DFT results

Task: estimate the DFT-HSE06 result for Al on Si's site next to Al on Si's site in diamond cubic Si (Fd-3m) (charge -1, spin 1/2, about D3d symmetry, nucleus: Si with 4 Si at 2.36 Å, 4.37 Å from the atom with the most spin, mean of 6 alike) (remark: the isotropic part lacks core polarization).
Answer: smallest-magnitude principal value of the ²⁹Si hyperfine tensor 1.25 MHz, ²⁹Si principal hyperfine coupling constant (intermediate in magnitude) 1.61 MHz and largest-magnitude principal component of A(²⁹Si) 1.84 MHz

Q: What does DFT-HSE06 give for Cu on Si's site in alpha-quartz SiO2 (P3221) (charge 0, spin 3/2, about C2 symmetry, nucleus: Si with 4 O at 1.61 Å, 5.84 Å from the atom with the most spin, mean of 2 alike) (remark: the isotropic part lacks core polarization)?
A: The smallest-magnitude principal value of the ²⁹Si hyperfine tensor is -0.31 MHz, the ²⁹Si principal hyperfine coupling constant (intermediate in magnitude) is -0.34 MHz and the largest-magnitude principal component of A(²⁹Si) is -0.80 MHz.

Q: What does DFT-HSE06 give for the (Mg_Si–v_C) defect complex in 4H-SiC (4H polytype, charge -1, spin 1/2, on the hexagonal site of C and the quasi-cubic site of Si, about Cs symmetry, nucleus: Si with 3 C at 1.87 to 1.91 Å, 3.2 Å from the atom with the most spin, mean of 2 alike) (remark: the isotropic part lacks core polarization)?
A: The smallest-magnitude principal value of the ²⁹Si hyperfine tensor is -53.8 MHz, the ²⁹Si principal hyperfine coupling constant (intermediate in magnitude) is -56.2 MHz and the largest-magnitude principal component of A(²⁹Si) is -83.6 MHz.

Task: estimate the DFT-HSE06 result for Zr_Si in β-Si₃N₄ (charge -1, spin 1/2, about Cs symmetry, nucleus: Si with 4 N at 1.67 to 1.76 Å, 2.93 Å from the atom with the most spin, mean of 2 alike) (remark: the isotropic part lacks core polarization).
Answer: smallest-magnitude principal value of the ²⁹Si hyperfine tensor 2.41 MHz, ²⁹Si principal hyperfine coupling constant (intermediate in magnitude) 2.77 MHz and largest-magnitude principal component of A(²⁹Si) -9.38 MHz